| compound | space group | functional | result |
|---|---|---|---|
| ZrNbCAs | #164 | r²SCAN | shortest Nb–C bond length 2.26 Å; shortest Zr–C bond length 2.33 Å; shortest Nb–As bond length 2.66 Å |
| Ag₃NbSe₂S₂ | #35 | r2SCAN+rVV10 | conduction-band effective mass 1.40 m_0 |
| Ba₃Pd₂Ga₃ | #63 | r²SCAN | shortest Pd–Ga bond length 2.60 Å; shortest Ba–Ga bond length 3.26 Å; shortest Ba–Pd bond length 3.36 Å |
| Ti₂Ta₂NbC₅ | #160 | r²SCAN | K0 300 GPa |
| Fr₂MgF₄ | #139 | r2SCAN shifted to the HSE06 gap | photon energy at which the direct absorption coefficient reaches 1 μm⁻¹ 7.61 eV; theoretical blueshift of the absorption onset from the bandgap 0.10 eV; photon energy at which the direct absorption coefficient reaches 10 μm⁻¹ 8.49 eV; absorption coefficient at 589 nm from direct transitions 0.00 per μm; ideal solar conversion efficiency of a 0.5 micron thick PV cell without phonon-assisted absorption 0.0 % |
| Ac₃NiGa₂O₉ | #164 | r2SCAN+U | Ni spin moment magnitude (with SOC) 1.24 μB; net spin magnetic moment including spin–orbit interaction 1.00 μB per formula unit |
| Rb2PuO4 | I4/mmm | r2SCAN+U | average volume per atom 18.6 Å3/atom |
| Ba2In2Bi2P | C2/m | r2SCAN+rVV10 | absorption cross section per unit volume of a small sphere in water from 400 to 700 nm 21 μm²/μm³; absorption cross section per unit volume of a small sphere in water from 700 to 1350 nm 5.1 μm²/μm³ |